Computed values

r2SCAN+rVV10 gives InSn3Bi [P21/m] a C44 of 19.4 GPa, a C55 of 8.1 GPa, a C66 of 9.9 GPa, a C15 of -3.1 GPa, a C25 of -8.7 GPa and a C35 of 1.3 GPa.
r²SCAN predicts that MgTi2CoIr2Al2 [P-4m2] has a C11 of 328 GPa, a C12 of 76.3 GPa, a C13 of 138 GPa, a C33 of 236 GPa, a C44 of 134 GPa and a C66 of 54.8 GPa.
r²SCAN predicts that YbMoO4Cl [P-1] has a C45 of 6.2 GPa, a C46 of 2.4 GPa and a C56 of -7.9 GPa.
r2SCAN+U predicts that Ca2TiWO6 [P21/c] has a C11 of 272 GPa, a C12 of 172 GPa, a C13 of 104 GPa, a C22 of 298 GPa, a C23 of 102 GPa and a C33 of 355 GPa.
r²SCAN predicts that hexagonal La2O2S [P-3m1] has a C11 of 169 GPa, a C12 of 76.6 GPa, a C13 of 71.1 GPa, a C33 of 165 GPa, a C44 of 62.8 GPa and a C14 of -2.7 GPa.
r2SCAN+rVV10 predicts that C30H22Co2N4O10 [P-1] has a C45 of -24.5 GPa, a C46 of 7.5 GPa and a C56 of -11.8 GPa.
r2SCAN+rVV10 gives C11H7Co2N3O7 [P-1] a C11 of 42.7 GPa, a C12 of 32.2 GPa, a C13 of 25.5 GPa, a C22 of 111 GPa, a C23 of 34.0 GPa and a C33 of 133 GPa.
r²SCAN gives LaZrTaN3 [P21/m] a C46 of -6.3 GPa.
r2SCAN+U predicts that CrSb(PO4)2 [P21/m] has a C44 of 46.2 GPa, a C55 of 26.2 GPa, a C66 of 39.1 GPa, a C15 of -16.2 GPa, a C25 of 16.1 GPa and a C35 of -18.3 GPa.
r²SCAN gives LuFe6Ge6 [P6/mmm] a C11 of 248 GPa, a C12 of 70.0 GPa, a C13 of 55.7 GPa, a C33 of 328 GPa and a C44 of 66.1 GPa.
r²SCAN gives Y2CO [C2/c] a C11 of 283 GPa, a C12 of 69.6 GPa, a C13 of 70.5 GPa, a C22 of 288 GPa, a C23 of 72.5 GPa and a C33 of 257 GPa.
r2SCAN+rVV10 gives C20H30N8O8 [P-1] a C45 of -0.4 GPa, a C46 of -0.6 GPa and a C56 of 0.7 GPa.